DFT results

With hybrid DFT (HSE06), we obtain for the (100) surface of Cs2CdAsH [P21/m] (7.2 Å film) a computed smallest valence-to-conduction band gap at the same k-point of 1.746 eV.
With hybrid DFT (HSE06), we obtain for Mg₄Sc₅Al (110) [P4/mmm, no. 123] (9.9-Å-thick slab) (remark: doubtful: it includes the strain energy of another functional's geometry) a specific surface energy of 1.23 J/m2.
With LAK, we obtain for Sc₂Ru₆B [Fm3̄m, no. 225] an electronic density of states near the Fermi level (within about 0.4 eV) of 1.154 states/eV per atom.
Calculations on v_Ge⁰ (site 3 of 3) in SiGe [C2, no. 5] (germanium-rich, 30 atoms/cell) with hybrid DFT (HSE06) (remark: doubtful: it includes the strain energy of another functional's geometry) yield an energy of formation of 3.90 eV.
With B1WC, we obtain for Te substituting for Cl (site 2 of 2) in InClBr2 [P1] (1 in 8) (remark: doubtful) a computed widest gap in the density of states around EF of 1.714 eV.
With PET-OMat-S (machine-learned potential), we obtain for a neutral Mo vacancy in WMoGe4 [Cmmm] (36-atom cell, from the pure elements) an energy of formation of 2.23 eV.
With DFT (PBEsol), we obtain for In₂GaAlO₆ [R3̄, no. 148] an average high-frequency dielectric constant of 4.589 and a n∞ (orientational average) of 2.142.
Calculations on Ag4Te11SI4 [P1] (far pair) with DFT (PBEsol) (remark: doubtful: it relaxed to a cell whose proportions differ from the given one's by over 8%) yield a pair interaction energy E_int (negative values indicate attraction) of -0.029 eV.
With PET-MAD-S 1.6 (machine-learned potential), we obtain for CsKAc₂Cl₈ [Imma, no. 74] a formation energy of -2.57 eV per atom.
With HSEsol, we obtain for Hg₃Zn₂Se₂Te₃ (010) [Cm, no. 8] (8.7-Å-thick slab) a computed smallest valence-to-conduction band gap at the same k-point of 1.630 eV.
Calculations on the (010) surface of MgAg5Ga6 [C2/m] (4.4 Å film) with DFT (r2SCAN) (remark: doubtful) yield an electronic density of states near the Fermi level (within about 0.2 eV) of 0.491 states/eV per atom.
Calculations on v_Zn⁰ in RhPt₂Zn [Cmmm, no. 65] (32 atoms per supercell) with BEEF-vdW yield an electronic density of states near the Fermi level (within about 0.4 eV) of 0.808 states/eV per atom.
Calculations on Sc₄CSeS₂ [Cmmm, no. 65] with hybrid DFT (HSE06) yield a formation energy of -1.78 eV per atom.
Calculations on W_Ge in orthorhombic zinc germanium nitride (1/8 substitution) with DD-RSH-CAM yield a computed widest gap in the density of states around EF of 2.288 eV, a computed E_gap (HOMO-LUMO) of 0.990 eV, a M_tot per cell of 2 Bohr magnetons and a maximum spin magnetic moment on a single atom of 0.991 Bohr magnetons. Experimentally, undoped ZnGeN2 (orthorhombic, Pna21) has a band gap of 3.3 eV.
With hybrid DFT (HSE06), we obtain for TaNbMoMn (110) [F4̄3m, no. 216] (4.4-Å-thick slab) a WF of 4.36 eV.
Calculations on MgY₂CoO₆ [R3̄, no. 148] with DFT (r2SCAN) (remark: doubtful: the run may have ended in a false, metastable or unconverged electronic or spin state) yield an electronic density of states near the Fermi level (within about 0.2 eV) of 0.495 states/eV per atom, a spin polarization near the Fermi level of -100 % and a maximum spin magnetic moment on a single atom of 0.751 Bohr magnetons.
With DFT (r2SCAN), we obtain for a neutral C vacancy in Sn2Si5C [Pm] (32-atom cell) an electronic density of states near the Fermi level (within about 0.4 eV) of 0.190 states/eV per atom.
With DFT (r2SCAN), we obtain for Mg₂PtSn [P4/mmm, no. 123] a mean magnitude of the group velocity on the Fermi surface of 7.922 10⁵ m/s.
With HSE12s, we obtain for WRhPt (010) [Imm2, no. 44] (9.7-Å-thick slab) (remark: doubtful: it includes the strain energy of another functional's geometry) a specific surface energy of 3.50 J/m2.
Calculations on a sheet of Co2TeO3Cl2 with DFT (r2SCAN) yield a conduction band minimum below the vacuum level of 5.87 eV.
Calculations on Ti4CoBi2 [I4/mcm] with PET-OMat-S (machine-learned potential) yield a cell volume per atom of 19.6 Å³ per atom.
With DD-r2SCANH, we obtain for Mg₃Al₂Se₆ [R3, no. 146] a computed widest gap in the density of states around EF of 3.820 eV and a computed E_gap (HOMO-LUMO) of 3.820 eV.
Calculations on VMo (110) [P4/nmm, no. 129] (10.8-Å-thick slab) with r2SCAN+D3(BJ)+SOC yield a WF of 4.68 eV.
With DFT (PBEsol), we obtain for Cl_S (next to 1 Sn and 2 Ti) in a sheet of Hf₂Ti₂SnS₁₀ (1/30 substitution) a substitutional energy of -1.11 eV.
Calculations on Al_In (12-fold site) in Sc₃Rh₂In₄ [P6̄, no. 174] (1/12 substitution) with N12 yield a substitutional energy of -0.39 eV.
Calculations on Cd_Al in TiFe₂Al [P4/mmm, no. 123] (x_Cd = 25%) with DFT (r2SCAN) (remark: doubtful: the average over energy may be far from the value at the Fermi level itself, and can even change the other way) yield a spin polarization near the Fermi level of -35.68 %.
With DFT (r2SCAN), we obtain for Cu_Ir in A15 Mo₃Ir (1/8 substitution) a unit-cell parameter a of 4.957 Å, an avg. dopant–NN distance (12 neighbors) of 2.730 Å and a relative variation of the volume per atom of -0.576 %.
Calculations on InGaAl₂Sb₄ [P4̄2m, no. 111] with rev-vdW-DF2 yield an electronic density of states near the Fermi level (within about 0.4 eV) of 0.420 states/eV per atom.
Calculations on CoAsS (cobalt arsenic sulfide) [Pmn2₁, no. 31] with DFT (PBEsol) yield an electronic density of states near the Fermi level (within about 0.4 eV) of 0.156 states/eV per atom.
With DFT (r2SCAN), we obtain for Fe2Co3Ge [P-3m1] a maximum spin magnetic moment on a single atom of 3.146 Bohr magnetons.
Calculations on Ga₅BN₆ [P6̄2m, no. 189] with r2SCAN+rVV10 yield a Voigt–Reuss–Hill shear modulus of 52.71 GPa, an E_Hill of 136.5 GPa and a Poisson's ratio (Voigt–Reuss–Hill average) of 0.295.
Calculations on Cd₃Zn₆Se₃AsTe₅ [Cm, no. 8] (distant dopant pair) with CHGNet 0.3.0 (machine-learned potential) yield a pair interaction energy E_int (negative values indicate attraction) of 0.024 eV.